Computed values

We ran r2SCAN meta-GGA on LaAg3In2 (space group Cmmm) and found that its electrons per atom (filled shells, La 5d) is 2.2, its band centre from the Fermi level (filled shells, La 5d) is -1.94 eV, its electrons per atom (filled shells, La 4f) is 0.1, its band centre from the Fermi level (filled shells, La 4f) is -1.58 eV, its electrons per atom (filled shells, Ag 4d) is 9.8 and its band centre from the Fermi level (filled shells, Ag 4d) is -5.12 eV.